DFT results

- Mn1 Ru3 V2 (space group P4/mmm), (101) slab, film thickness 8.5 Å: PET-OMat-S (machine-learned potential) (remark: not the ground state) surface energy 2.6 J/m²
- BaGa3 (space group P63/mmc), (10-11) surface, 3.6 Å film: PET-OMat-S (machine-learned potential) surface energy 0.5 J/m²
- Co1 In4 (space group R-3m), gallium at the indium position (12-fold site), 1 of 28 replaced: r2SCAN electronic DOS in a window of about ±0.4 eV centered on the Fermi energy 0.441 states/eV per atom
- Y4IrAg3 (space group P4/mmm): vdW-DF-C09 calculated energy gap 0.0 eV
- Al2 Co3 Mo3 (space group R32): HSE06 (remark: doubtful: it includes the strain energy of another functional's geometry) heat of formation 0.3 eV atom⁻¹
- Br5 In1 Na4, film with its surfaces parallel to the (100) planes, ~14 Å thick ({310} of the parent cubic lattice), outermost Na replaced by Li: optB88-vdW VBM depth below vacuum 4.7 eV
- Fe4 Ge3 Mn1 (space group Im-3m): TM (remark: doubtful: it includes the strain energy of another functional's geometry) heat of formation -0.2 eV atom⁻¹
- C3 Mg2 (space group C2/m), (010) slab, film thickness 9.3 Å: r²SCAN+rVV10 VBM depth below vacuum 4.3 eV
- Mg1 O2 Sn1 (space group Pmm2), two-dimensional crystal, layer count 2: rVV10 cleavage energy E_cl 0.4 J/m²
- Ag1 Al1 Ga1 Li1 S4 (space group I-4): optB88-vdW V/N 21 Å3/atom
- Al4 Co1 Ni2 Pt1 (space group P4mm), (110) slab, film thickness 8.1 Å: PET-OMat-S (machine-learned potential) surface energy 1.5 J/m²
- As1 Cs2 P1 S6 (space group Imm2): HSE06 Debye temperature (elastic) 113.8 K
- SrAg4Ge2 (space group Cmmm), (100) surface, 11.0 Å film: HISS (remark: doubtful: it includes the strain energy of another functional's geometry) surface energy 1.0 J/m²
- Ni1 Si1, film with its surfaces parallel to the (001) planes, slab thickness of about 8 Å: r2SCAN electronic DOS in a window of about ±0.2 eV centered on the Fermi energy 0.425 states/eV per atom
- Mg1 Pt7 (space group Fm-3m), iron at the platinum position (next to 12 Pt), x_Fe = 14.3%: HSE06 electronic DOS in a window of about ±0.4 eV centered on the Fermi energy 0.445 states/eV per atom, spin polarization near E_F 18.27 %, total spin magnetic moment of the cell 5.737 μ_B, maximum site-projected spin moment 3.845 μ_B
- BeP2 (space group C2/c), Au substituting for P (site 4 of 5), 1 in 32: HSE06 ΔE_sub 1.7 eV